{"compound": "HfPtZn2", "space_group": "F-43m", "method": "r2SCAN", "density ρ [g/cm³]": 13.19, "ΔE vs. competing phases [meV/atom]": 79, "E_coh [eV/atom]": 4.36, "DOS(EF) [per eV per atom]": 0.40}
{"compound": "GdNiO3", "space_group": "Pnma", "method": "r2SCAN", "density ρ [g/cm³]": 8.16, "ΔE vs. competing phases [meV/atom]": -68, "E_coh [eV/atom]": 5.90}
{"compound": "PbPtBr6", "space_group": "C2/c", "method": "r2SCAN+rVV10", "density ρ [g/cm³]": 6.18, "ΔE vs. competing phases [meV/atom]": 7, "E_coh [eV/atom]": 2.89}
{"compound": "monoclinic Cu2SiS3", "space_group": "Cc", "method": "r2SCAN", "density ρ [g/cm³]": 3.99, "ΔE vs. competing phases [meV/atom]": 6, "E_coh [eV/atom]": 4.10, "lab value": "density 3.63 g/cm³ (low-temperature)"}
{"compound": "GeS3", "space_group": "P2_1/m", "method": "r2SCAN+rVV10", "density ρ [g/cm³]": 3.12, "ΔE vs. competing phases [meV/atom]": 230, "E_coh [eV/atom]": 3.39, "lab value": "GeS3 (amorphous): density 2.5 g/cm³"}
{"compound": "Pt6GaGe", "space_group": "I-42m", "method": "r2SCAN", "density ρ [g/cm³]": 18.02, "ΔE vs. competing phases [meV/atom]": 0, "E_coh [eV/atom]": 5.50, "DOS(EF) [per eV per atom]": 0.55}
{"compound": "Ti4GeN2", "space_group": "P6_3/mmc", "method": "r2SCAN", "density ρ [g/cm³]": 5.49, "ΔE vs. competing phases [meV/atom]": 134, "E_coh [eV/atom]": 5.93, "DOS(EF) [per eV per atom]": 0.50}
{"compound": "ZnAlAsTe", "space_group": "R3m", "method": "r2SCAN+rVV10", "density ρ [g/cm³]": 4.85, "ΔE vs. competing phases [meV/atom]": 49, "E_coh [eV/atom]": 3.26}